{"compound": "orthorhombic LaFeO3(100)/rhombohedral BaTiO3(11-20)", "method": "r2SCAN+rVV10 with HSE06 band edges", "valence band discontinuity ΔE_v (positive if higher in the film) [eV]": 0.80, "conduction band discontinuity ΔE_c (positive if higher in the film) [eV]": 0.79}
{"compound": "chalcopyrite CuAlTe2(110)/cubic GaSb(110)", "method": "r2SCAN+rVV10 with HSE06 band edges", "valence band discontinuity ΔE_v (positive if higher in the film) [eV]": -0.70}
{"compound": "TaGe2 on Ge(110)", "method": "r2SCAN with HSE06 band edges", "Schottky barrier Φ_n [eV]": 0.55, "Schottky barrier Φ_p [eV]": 0.10}
{"compound": "a-SiO1.71N0.19 on 1L-MoS2", "method": "r2SCAN with hybrid band edges", "remark": "a learned potential made the glass; this method failed its lab check", "electron barrier height [eV]": 3.28, "hole barrier height [eV]": 3.178}
{"compound": "InP(110) with an Yb overlayer", "method": "r2SCAN with HSE06 band edges", "remark": "this method failed a lab check: a barrier's change between two contacts on one III–V crystal; this method failed a lab check: a barrier's change between two nitrides or other such compounds on Si or Ge", "Schottky barrier Φ_n [eV]": 0.05, "Schottky barrier Φ_p [eV]": 1.29}
{"compound": "rhombohedral TiNb3O6(11-20)/trigonal Pr2O3(0001)", "method": "r2SCAN+rVV10 with HSE06 band edges", "remark": "4f levels left out", "valence band discontinuity ΔE_v (positive if higher in the film) [eV]": 2.35, "conduction band discontinuity ΔE_c (positive if higher in the film) [eV]": -1.49}
{"compound": "hexagonal WSe2(0001)/monoclinic Al2O3(100)", "method": "r2SCAN+rVV10 with HSE06 band edges", "valence band discontinuity ΔE_v (positive if higher in the film) [eV]": 2.75, "conduction band discontinuity ΔE_c (positive if higher in the film) [eV]": -2.47}
{"compound": "P42/mnm CrO2(100) on P42/mnm TiO2(100)", "method": "r2SCAN+rVV10", "remark": "this method failed a lab check: work of separation", "work of separation [J/m^2]": 2.55}
{"compound": "tetragonal WSi2(001)/NaCl-type GdSb(100)", "method": "r2SCAN+rVV10", "work of separation [J/m^2]": 2.09, "d_min (film–substrate) [angstrom]": 3.03, "contact potential [eV]": 0.60}
{"compound": "orthorhombic CaAg(111)/cubic CdSe(110) contact", "method": "r2SCAN+rVV10 with HSE06 band edges", "remark": "this method failed a lab check: a barrier's change between two metals on one substrate", "Schottky barrier Φ_n [eV]": -0.34, "Schottky barrier Φ_p [eV]": 1.73}
{"compound": "Pm-3m YPd3(100) on P63/mmc YSF(10-10)", "method": "r2SCAN+rVV10 with HSE06 band edges", "remark": "this method failed a lab check: a barrier's change between two metals on one substrate", "Schottky barrier Φ_n [eV]": 1.20, "Schottky barrier Φ_p [eV]": 2.33}
{"compound": "amorphous Pr0.5Si0.5O1.07N0.46 on GaN", "method": "dielectric-dependent PBE0", "remark": "a learned potential made the glass; 4f levels left out", "computed E_g of the dielectric [eV]": 4.995}